Computed values

Pca2₁ HfO2 with 6.25% Ti on the cation sites, (111) film at -1% biaxial strain, one quasi-random Hf30Ti2O64 cell, uniform polarization reversal with oxygen crossing the cation planes, through Pbcm / HSE06 on r²SCAN+rVV10 geometries / calculated bandgap energy (at the transition state) 4.76 eV
La-substituted Pbca ZrO2 (antipolar orthorhombic), La/(all cations) = 18.8%, compensating O vacancy site fraction = 4.69%, stress-free, one quasi-random Zr26La6O61 cell / r²SCAN+rVV10 (remark: not checked against measurements) / calculated bandgap energy (counting any defect levels) 3.96 eV
indium-doped wurtzite GaN (16.7% of cation sites), (0001) film at -1% biaxial strain, one quasi-random Ga40In8N48 cell / HSE06 on r²SCAN+rVV10 geometries (remark: this method missed its lab check) / calculated bandgap energy (counting any defect levels) 2.66 eV
a parallel bilayer of MoSe2 in AbA BcB stacking, at -4% biaxial strain, sites lettered from the bottom, anions in capitals / HSE06 on r²SCAN+rVV10 geometries (remark: not checked against measurements) / calculated bandgap energy 1.72 eV
tetragonal (P42/nmc) ZrO2 co-doped with Gd on 12.5% and Ge on 6.25% of the cation sites, with compensating vacancies on 3.12% of the O sites, stress-free, one quasi-random Zr26Gd4Ge2O62 cell / HSE06 (remark: not checked against measurements; the tetragonal cell is distorted, and is tetragonal only on average; 4f levels left out) / calculated bandgap energy (counting any defect levels) 5.48 eV
wurtzite Ga0.75Sc0.25N with B on 12.5% of the cation sites, stress-free, one quasi-random Ga30Sc12B6N48 cell / HSE06 (remark: this method missed its lab check) / calculated bandgap energy (counting any defect levels) 3.11 eV
layered hexagonal ZnO doped with 33.3 cat% Mg, held flat, clamped to the wurtzite phase's (0001) plane at -1% biaxial strain, one quasi-random Zn32Mg16O48 cell / HSE06 on r²SCAN+rVV10 geometries (remark: this method missed its lab check) / calculated bandgap energy (counting any defect levels) 3.77 eV
perovskite modification of SrTiO3, (001) film at -0.5% biaxial strain, space group I4cm / DD-PBE0 on r²SCAN+rVV10 geometries (remark: not checked against measurements) / calculated bandgap energy 3.43 eV
halite-type Al0.75Sc0.25N with indium replacing 8.33% of the host cations, stress-free, one quasi-random Al32Sc12In4N48 cell / r2SCAN (remark: the same calculation in HSE06 missed its lab check) / calculated bandgap energy (counting any defect levels) 2.33 eV
Pca2₁ HfO2, (001) film at +2% biaxial strain, lowest unconstrained path found for polarization reversal in 32 formula units / HSE06 on r²SCAN+rVV10 geometries / calculated bandgap energy (at the transition state) 6.24 eV
wurtzite GaN with Sc on 41.7% of the cation sites, (0001) film at +1% biaxial strain, one quasi-random Ga28Sc20N48 cell, lowest unconstrained path found for polarization reversal in 48 formula units / HSE06 on r²SCAN+rVV10 geometries / calculated bandgap energy (at the transition state) 3.35 eV
Sr2TiO4 in the Ruddlesden-Popper structure with potassium on strontium sites and tantalum on titanium sites (2 K and 2 Ta in 4 formula units), lowest arrangement found, stress-free, space group P4mm / DD-PBE0 on r²SCAN+rVV10 geometries (remark: not checked against measurements) / calculated bandgap energy 3.58 eV
boron-doped wurtzite Al0.75Sc0.25N (8.33% of cation sites), (0001) film at +1% biaxial strain, one quasi-random Al32Sc12B4N48 cell / LDA (remark: the same calculation in HSE06 missed its lab check) / calculated bandgap energy (counting any defect levels) 2.03 eV
non-polar orthorhombic (Pbcn) Hf0.75Zr0.25O2 with uncompensated vacancies on 3.12% of the O sites, stress-free, one quasi-random Hf24Zr8O62 cell / HSE06 on r²SCAN+rVV10 geometries (remark: not checked against measurements) / calculated bandgap energy (counting any defect levels) 1.80 eV
zinc blende GaN with Zn on 8.33% of the cation sites and Si on 8.33% of the cation sites, stress-free, one quasi-random Ga40Zn4Si4N48 cell / HSE06 on r²SCAN+rVV10 geometries (remark: this method missed its lab check) / calculated bandgap energy (counting any defect levels) 2.68 eV
perovskite SrHfO3, (110) film at -2% biaxial strain, space group Pnma / HSE06 on r²SCAN+rVV10 geometries (remark: not checked against measurements) / calculated bandgap energy 5.97 eV
perovskite-type SrTiO3 in which zirconium replaces 1 of the titanium atoms in 4 formula units, (001) film at -2% biaxial strain, space group P4 / DD-PBE0 on r²SCAN+rVV10 geometries (remark: not checked against measurements; for one orientation of the dopants) / calculated bandgap energy 3.73 eV
wurtzite GaN, (0001) film at -1% biaxial strain, uniform polarization reversal through the layered hexagonal structure / HSE06 on r²SCAN+rVV10 geometries / calculated bandgap energy (at the transition state) 3.55 eV
Ti-doped Pbcn Hf0.5Zr0.5O2 (3.12 cat.% Ti), stress-free, one quasi-random Zr16Hf15TiO64 cell / r²SCAN+rVV10 (remark: not checked against measurements) / calculated bandgap energy (counting any defect levels) 4.00 eV
Mg-Ta co-doped h-BN-like AlN (25% Mg, 12.5% Ta of cation sites), constrained to be planar, clamped to the wurtzite phase's (0001) plane at -1% biaxial strain, one quasi-random Al30Mg12Ta6N48 cell / PBEsol (remark: the same calculation in HSE06 missed its lab check) / calculated bandgap energy (counting any defect levels) 0.66 eV
tetragonal (P42/nmc) HfO2 with Al on 12.5% of the cation sites and F on 6.25% of the anion sites, stress-free, one quasi-random Hf28Al4O60F4 cell / HSE06 on r²SCAN+rVV10 geometries (remark: not checked against measurements; the tetragonal cell is distorted, and is tetragonal only on average) / calculated bandgap energy (counting any defect levels) 6.10 eV
ZrO2:La,Si (antipolar Pbca, La = 6.25% of cations, Si = 3.12% of cations, compensating V_O = 1.56% of O sites), stress-free, one quasi-random Zr29La2SiO63 cell / HSE06 on r²SCAN+rVV10 geometries (remark: not checked against measurements) / calculated bandgap energy (counting any defect levels) 5.24 eV
Pca2₁ Hf0.5Zr0.5O2 with 6.25% Ce on the cation sites, (001) film at +2% biaxial strain, one quasi-random Hf15Zr15Ce2O64 cell / PBEsol (remark: not checked against measurements) / calculated bandgap energy (counting any defect levels) 2.00 eV
monoclinic (P21/c) HfO2 with Al on 18.8% of the cation sites and compensating vacancies on 4.69% of the O sites, stress-free, one quasi-random Hf26Al6O61 cell / HSE06 (remark: not checked against measurements) / calculated bandgap energy (counting any defect levels) 5.66 eV